When the Na_Zn–Ag_Zn complex in ZnO (zinc oxide) (defect charge 0, total spin 1, approximate point group Cs) is calculated with DFT-HSE06, the total spin population on the Ag atoms is 0.60 electrons, the total spin population on the Na atoms is 0.00 electrons, the total spin population on the O atoms is 1.36 electrons and the total spin population on the Zn atoms is 0.04 electrons.
We ran DD-PBE0 on HSE06 geometries on the point defect Agᵢ in corundum (alumina) (spin-1/2 center with charge +2 and approximate inversion symmetry (C_i)) and found that its total spin population on the Ag atoms is 0.48 electrons, its total spin population on the Al atoms is -0.02 electrons and its total spin population on the O atoms is 0.53 electrons.
When the point defect Ag_Si in zinc-blende SiGe (ordered alloy, charge state 0, S = 1/2, approximately Cs symmetry) is calculated with DD-PBE0 on HSE06 geometries (remark: not the lowest state that a search found; not HSE06's ground state; may be spin-contaminated; sensitive to the k-mesh), the total spin population on the Ag atoms is 0.13 electrons, the total spin population on the Ge atoms is 0.58 electrons and the total spin population on the Si atoms is 0.29 electrons.
When the point defect Ag_Si in alpha-quartz silica (#154) (charge state +1, total spin 1, approximate point group C1) is calculated with DFT-HSE06 (remark: a lower, rearranged state exists; may be spin-contaminated), the total spin population on the Ag atoms is 0.03 electrons, the total spin population on the O atoms is 1.99 electrons and the total spin population on the Si atoms is -0.02 electrons.
When the point defect Ag_Zr in monoclinic zirconia (#14) (q = -2, S = 1/2, approximately C1 symmetry) is calculated with r2SCAN on HSE06 geometries, the total spin population on the Ag atoms is 0.48 electrons, the total spin population on the O atoms is 0.50 electrons and the total spin population on the Zr atoms is 0.02 electrons.
When the point defect Ag_Ti in antiferrodistortive strontium titanate (q = 0, S = 1/2, approximately C1 symmetry) is calculated with DD-PBE0 on HSE06 geometries (remark: this charge is never the stable one; some of the distortion may be the host's own), the total spin population on the Ag atoms is 0.36 electrons, the total spin population on the O atoms is 0.58 electrons, the total spin population on the Sr atoms is -0.01 electrons and the total spin population on the Ti atoms is 0.06 electrons.
We ran PBEsol on HSE06 geometries on the point defect Ag_Ge in argutite (germanium dioxide) (charge 0, spin 1/2, about D2h symmetry) and found that its total spin population on the Ag atoms is 0.38 electrons, its total spin population on the Ge atoms is 0.02 electrons and its total spin population on the O atoms is 0.60 electrons.